First-principles data

According to DFT-r2SCAN, a freestanding 0.74-nm-thick (111)-oriented thin film of NiAl (nickel monoaluminide) (space group Pm-3m) (9 atomic layers, both faces Al-terminated, with 7.1 F atoms/nm² adsorbed in an ordered layer on the top face) has a relaxed interlayer distance between layers 1 and 2 from the top of 1.064 Å, a relaxed interlayer distance between layers 2 and 3 from the top of 0.478 Å and a relaxed interlayer distance between layers 3 and 4 from the top of 0.966 Å.
At the DFT-r2SCAN level, a freestanding 0.7-nm-thick (110)-oriented thin film of TiAl (titanium monoaluminide) (space group P4/mmm) (indices of the four-atom cell, 5 atomic layers, both faces Al-terminated) (remark: magnetic here, unlike the bulk, perhaps spuriously) shows a relaxed interlayer distance between layers 1 and 2 from the top of 1.278 Å, a relaxed interlayer distance between layers 2 and 3 from the top of 1.433 Å and a relaxed interlayer distance between layers 3 and 4 from the top of 1.433 Å.
According to DFT-r2SCAN, a freestanding 1.13-nm-thick (110)-oriented thin film of MoSi₂ (moly disilicide) (space group I4/mmm) (5 atomic layers, with 5.6 N atoms/nm² adsorbed in an ordered layer on the top face) has a relaxed interlayer distance between layers 1 and 2 from the top of 2.219 Å, a relaxed interlayer distance between layers 2 and 3 from the top of 2.272 Å and a relaxed interlayer distance between layers 3 and 4 from the top of 2.271 Å.
At the DFT-r2SCAN level, a freestanding 1.79-nm-thick (110)-oriented thin film of W (wolfram) (space group Im-3m) (8 atomic layers) shows a relaxed interlayer distance between layers 1 and 2 from the top of 2.161 Å, a relaxed interlayer distance between layers 2 and 3 from the top of 2.254 Å and a relaxed interlayer distance between layers 3 and 4 from the top of 2.242 Å.